First-principles data

Within PBEsol, Cd2AuNi [#160] is found to have a bulk modulus of 105 GPa.

Within PET-MAD-S 1.6 (machine-learned potential), Au2LaSrP2 [#164] is found to have a bulk modulus of 68 GPa.

Within AM05, CdSiF6 [#225] is found to have a bulk modulus of 79 GPa.

Zn2SeTe [I-42d] was studied in PET-OMAD-S (machine-learned potential), where its bulk modulus equals 55 GPa.

ZrInAgSe3 [#11] was studied in PET-MAD-S 1.6 (machine-learned potential), where its bulk modulus equals 32 GPa.

BiRbCl3F [#8] was studied in PBEsol, where its bulk modulus equals 16 GPa.

InGa5NP4As [R3] was studied in MACE-MPA-0+D3(BJ) (machine-learned potential), where its bulk modulus equals 77 GPa.

Cs2K2AuCl3 [P4/mmm] was studied in MACE-MPA-0 (machine-learned potential), where its bulk modulus equals 13 GPa.

Within r2SCAN, GaMnLa [#129] (remark: not the ground state; doubtful) is found to have a bulk modulus of 53 GPa.

Au2TlRbI4 [#23] was studied in PBEsol, where its bulk modulus equals 11 GPa.

Within SevenNet-0 (machine-learned potential), Ni5Cr [#216] (remark: not the ground state) is found to have a bulk modulus of 167 GPa.

Within SevenNet-0 (machine-learned potential), InAl4BSb6 [P3m1] is found to have a bulk modulus of 48 GPa.

AuAgLa2 [#160] was studied in PET-MAD-S 1.6 (machine-learned potential), where its bulk modulus equals 57 GPa.

Within rVV10, SbPO2F6 [#2] is found to have a bulk modulus of 14 GPa.

Within PET-OMat-S (machine-learned potential), Pb4Se3S [#8] is found to have a bulk modulus of 7 GPa.

Ti2CP [#194] was studied in PBEsol, where its bulk modulus equals 198 GPa.